[HSE12s] Ti2V2C3 in C2/m, (001) surface, 14.8 Å film (remark: doubtful): work function = 4.07 eV
[hybrid DFT (HSE06)] InAgLaSr, (110) surface slab, about 8 Å thick, with Al for the outermost In: work function = 3.07 eV
[DFT (PBEsol)] Ni2GeSi in P21/m, (001) surface, 11.3 Å film: work function = 4.50 eV
[HISS] tantalum diarsenide (TaAs2) in C2/m, (010) facet, 10.1 Å film: work function = 4.75 eV
[DFT (PBEsol)] (10-10) AlGa3Ag surface in P63mc, 10.2 Å film: work function = 4.22 eV
[HISS] Sc2ZrZn in P4/mmm, (110) surface, 9.0 Å film: work function = 3.38 eV
[DFT (PBEsol)] (110) FeTaZr2 surface in P4mm, 8.8 Å film: work function = 3.97 eV
[vdW-DF] sodium ozonide (NaO3) in Imm2, (010) facet, 10.8 Å film: work function = 5.35 eV
[hybrid DFT (HSE06)] (10-11) Al6PtLa2Si4 surface in R-3m, 10.8 Å film: work function = 3.55 eV
[AM05] Al2InZn2, (100) surface slab, about 10 Å thick (on the ordered crystal's own axes): work function = 4.14 eV
[HSEsol] (110) AlRu4Ta2Ti surface in P4/mmm, 10.9 Å film: work function = 4.69 eV
[r2SCAN+SOC] (010) ZnRh2Y2 surface in C2/c, 8.0 Å film: work function = 3.36 eV
[hybrid DFT (HSE06)] (110) AgTeSe4 surface in P2/c, 7.9 Å film: work function = 5.24 eV
[DFT (PBEsol)] (100) Ag3Co5 surface in Imm2, 6.6 Å film: work function = 4.44 eV
[optB86b-vdW] lanthanum titanium trioxide (LaTiO3) in C2/m, (100) facet, 13.1 Å film: work function = 2.06 eV
[hybrid DFT (HSE06)] YRh2PdGa4 in R-3m, (11-20) surface, 6.3 Å film: work function = 4.32 eV
[hybrid DFT (HSE06)] (100) ZnCo2Y2 surface in Immm, 8.1 Å film: work function = 3.29 eV
[mTASK] (110) NbTi2Mg surface in P4/mmm, 4.7 Å film (remark: doubtful: the run may have ended in a false, metastable or unconverged electronic or spin state): work function = 3.29 eV
[DFT (r2SCAN)] (10-10) AlCoU surface in P-62m, 5.6 Å film (remark: doubtful): work function = 3.06 eV
[DFT (LDA)] trimanganese dinitride (Mn3N2) in R-3c, (0001) facet, 9.1 Å film (remark: doubtful: the result may owe much to the strain of another method's geometry): work function = 5.43 eV
[DFT (PBEsol)] (100) NiScC2 surface in P4/nmm, 5.0 Å film: work function = 3.85 eV
[WC] (010) Au2NiLa2 surface in C2/m, 8.0 Å film: work function = 2.83 eV
[DFT (PBEsol)] (11-20) In2Pt4LaCa surface in P-6m2, 9.2 Å film: work function = 3.78 eV
[r2SCAN+D3(BJ)-ATM] Mo6Ag in Fmmm, (010) surface, 6.6 Å film: work function = 4.74 eV
[rev-vdW-DF2] (001) Hf2CN surface in I41/amd, 9.1 Å film: work function = 3.12 eV
[DFT (PBEsol)] PdAl3 in Pnma, (100) surface, 6.7 Å film: work function = 4.13 eV
[optB86b-vdW] Al5NiRh2Ru2, (110) surface slab, about 8 Å thick, with Pt for the outermost Ru: work function = 5.05 eV
[DFT (PBEsol)] PdSeO3, neutral Pd vacancy in a sheet, 40-atom cell (remark: doubtful): work function = 5.47 eV
[DFT (PBEsol)] (0001) Ga3Cu3Pd surface in P63/m, 4.2 Å film: work function = 4.74 eV
[r2SCAN+D3(BJ)] NbHf2Te2 in I4/mmm, ultrathin sheet, 2 layers: work function = 3.94 eV
[hybrid DFT (HSE06)] Ni5AsTe2, phosphorus-for-arsenic substitution in a sheet, 1 in 4: work function = 4.45 eV
[optPBE-vdW] Ni2Fe7, (0001) surface slab, about 7 Å thick ({111} on the underlying cubic axes), with Ru for the outermost Fe: work function = 4.53 eV